Simulation summary

Compound, Symmetry, System, Functional, Computed minimum direct band gap [eV]
AsO5V, P4/nmm, -, MN12-SX, 4.095
LuGe2TaO8, I-4, on the lattice of ScGe2TaO8, B3LYP, 5.610
InAl6N7, R3m, -, HSE12s, 2.644
double perovskite Ba2LuO6Sb, -, -, HSE, 5.405
Br3CsK2, Immm, -, revM06, 6.717
Se4Tl2Zn, I-4, in the ZnIn2Se4 lattice, r2SCANh, 1.060
Al2AsB2P3, P3m1, -, HISS, 1.461
AlB2N3, Cmc21, -, evGW0@PBEsol, 6.479